Crystal, System, Method, Remark, Result
amorphous In-Zn mixed oxide with a molar In-to-Zn ratio of 1:2, "Zn atom (with a share of the trapped electrons; neighbours O at 1.96, 1.99 and 2.00 Å; nearest metal Zn at 2.72 Å; 3.24 Å from the defect) at an O vacancy holding one H (charge -1; as H on metal; the missing O was bonded to 2 In and 2 Zn; nearest metals Zn at 1.9 Å, In at 2.1 Å, In at 2.3 Å, Zn at 2.7 Å and Zn at 3.2 Å)", r2SCAN meta-GGA, "such values missed their lab check; a learned potential made the glass; it may ionize in a larger cell; metals trap two of the electrons, and in HSE06 such forms are almost never as stable as charge +1", ⁶⁷Zn quadrupolar coupling constant C_Q -7.4 MHz; quadrupolar asymmetry parameter η_Q 0.11
amorphous Ga-Zn mixed oxide with a molar Ga-to-Zn ratio of 5:1, "Zn atom (bonded to 5 O at 1.95 to 2.33 Å), defect-free, quenched sample 4", LAK on r²SCAN geometries, "such values missed their lab check; a learned potential made the glass; the sign means little, as η is near 1", ⁶⁷Zn quadrupolar coupling constant C_Q -13.3 MHz
amorphous In-Zn mixed oxide with a molar In-to-Zn ratio of 1:1, "Zn atom (bonded to 4 O at 1.87 to 2.11 Å), defect-free, quenched sample 7", r²SCAN with semicore states, such values missed their lab check; a learned potential made the glass, ⁶⁷Zn quadrupolar coupling constant C_Q 37.0 MHz
"In-Ga-Zn oxide (amorphous, 1:1:2 metal atomic ratio)", "Zn atom (bonded to 4 O; 2.83 Å from the defect) at interstitial H (charge +1; as a hydroxyl; nearest metals Ga at 2.4 Å, Zn at 2.5 Å, Ga at 2.7 Å, Zn at 2.8 Å and In at 2.9 Å)", HSE06 on r²SCAN geometries, such values missed their lab check; a learned potential made the glass, ⁶⁷Zn quadrupolar coupling constant C_Q 5.5 MHz